{"compound": "monoclinic ZrWTiN₂", "space_group": "Cc", "method": "DFT (PBEsol)", "formation energy from the elements [eV atom⁻¹]": -1.22}
{"compound": "monoclinic Cu₂ZnSiSTe₃", "space_group": "Cm", "method": "HISS", "bulk elastic modulus [GPa]": 61}
{"compound": "ZrPtAg", "space_group": "I4mm", "method": "MACE-MPA-0 (machine-learned potential)", "shear modulus (VRH average) [GPa]": 58.69, "Young's modulus (Voigt–Reuss–Hill average) [GPa]": 154.9, "elastic modulus C11 [GPa]": 182.0, "elastic modulus C12 [GPa]": 135.5, "elastic modulus C13 [GPa]": 98.96, "elastic modulus C33 [GPa]": 261.3}
{"compound": "rhombohedral SnBi₂Se₂Te₂", "space_group": "R3m", "system": "-1.6% biaxial strain in the (0001) plane", "method": "rVV10", "εzz (z normal to the (0001) plane) [%]": 1.906}
{"compound": "monoclinic C₂Si₃", "space_group": "Cm", "method": "AM05", "cell volume per atom [Å3/atom]": 11.7}
{"compound": "Sr2ZnO2ClBr", "space_group": "I4mm", "method": "DFT (r2SCAN)", "cell parameter a [Å]": 4.072, "lattice parameter c [Å]": 16.17, "theoretical density [g cm⁻³]": 4.805, "average nearest-neighbour interatomic distance [Å]": 2.438}
{"compound": "monoclinic In₄AlAs₂Sb₃", "space_group": "Cm", "method": "DFT (PBEsol)", "bulk elastic modulus [GPa]": 49}
{"compound": "tetragonal K₂AlTlTe₄", "space_group": "I4̄2m", "method": "DFT (LDA)", "bulk elastic modulus [GPa]": 24}
{"compound": "cubic AgCoZnGa", "space_group": "F4̄3m", "method": "MS-PBEl", "electronic DOS in a window of about ±0.2 eV centered on the Fermi energy [states/eV per atom]": 0.248, "average band velocity magnitude at EF [10⁵ m/s]": 9.002, "spin polarization near the Fermi level [%]": -3.35, "maximum local spin moment [μ_B]": 1.586}
{"compound": "BeAg2I4", "space_group": "I-42m", "method": "DFT (r2SCAN)", "cell volume per atom [Å3/atom]": 35.5}
{"compound": "cubic Mg₂Pt₆C", "space_group": "Fm3̄m", "method": "SCAN+rVV10", "formation energy from the elements [eV atom⁻¹]": -0.51}
{"compound": "rhombohedral Li₄SrSb₂", "space_group": "R3̄m", "system": "+4.5% shear strain between [1-100] and [0001]", "method": "DFT (r2SCAN)", "lowest zone-center optical phonon frequency (negative if imaginary) [1/cm]": 66.55}